First-principles data

When the (101) surface plane of tetragonal ZnGa₂SiAs₄ (No. 111) is calculated with r2SCAN+rVV10 (remark: may be polar), the surface energy is 0.90 J/m2.
When the (001) surface plane of monoclinic CaMgCd₂S₄ (No. 7) is calculated with r2SCAN+rVV10, the surface energy is 0.60 J/m2.
When the (213) surface plane of tetragonal Cu₇Se₄ (No. 141) is calculated with r2SCAN meta-GGA, the surface energy is 0.38 J/m2.
When the (100) surface plane of triclinic Li₁₆Zn₈Al₁₆Se₃₇S₂ (No. 1) is calculated with r2SCAN+rVV10, the surface energy is 0.68 J/m2.
When the (010) surface plane of orthorhombic Ir₃Sb₂Te₉ (No. 63) is calculated with r2SCAN meta-GGA, the surface energy is 0.06 J/m2.
We ran r2SCAN+rVV10 on the (310) surface plane of cubic Fe₃Pt (No. 223) and found that its surface energy is 2.61 J/m2.
When the (310) surface plane of tetragonal Sc₈SbO₄(AsO₄)₇ (No. 121) is calculated with r2SCAN meta-GGA, the surface energy is 0.91 J/m2.
When the (201̄) surface plane of monoclinic ordered Ga₀.₂Al₀.₈N (No. 4) is calculated with r2SCAN+rVV10, the surface energy is 2.50 J/m2.
When the (101̄0) surface plane of hexagonal MgHf₂TiN₄ (No. 187) is calculated with r2SCAN meta-GGA, the surface energy is 1.95 J/m2.
We ran r2SCAN meta-GGA on the (011) surface plane of orthorhombic MnFe (No. 51) (remark: perhaps lowered by a distortion) and found that its surface energy is 1.74 J/m2.
When the (112̄2) surface plane of hexagonal Ni₅CuGe₃ (No. 193) (no spin) is calculated with r2SCAN meta-GGA, the surface energy is 1.40 J/m2.
When the (010) surface plane of triclinic Sb(SeO₃)F₃ (No. 2) is calculated with r2SCAN+rVV10, the surface energy is 0.08 J/m2.